DFT results

Task: estimate the hybrid DFT (HSE06) result for Sc on Al's site next to Zr on Al's site in wurtzite AlN [P63mc] (charge 0, spin 1/2, about C1 symmetry, nucleus: Al with 4 N at 1.86 to 1.91 Å, 3.08 Å from the atom with the most spin).
Answer: e²qQ/h of ²⁷Al 3.38 MHz, EFG asymmetry parameter η 0.57, Voronoi atomic spin population ρ 0.071 electrons, p-orbital spin population in the atom's PAW sphere 0.006 electrons and atomic d spin population ρd (PAW sphere) 0.008 electrons

Q: What does hybrid DFT (HSE06) give for La_Al-v_O in alpha-Al2O3 (charge -1, spin 1/2, about C1 symmetry, nucleus: Al with 5 O at 1.85 to 2.08 Å, 2.85 Å from the atom with the most spin)?
A: The e²qQ/h of ²⁷Al is -12.1 MHz, the EFG asymmetry parameter η is 0.23, the Voronoi atomic spin population ρ is 0.088 electrons, the net s-electron spin within the atom's projector augmented-wave sphere is 0.024 electrons, the p-orbital spin population in the atom's PAW sphere is 0.018 electrons and the atomic d spin population ρd (PAW sphere) is 0.004 electrons.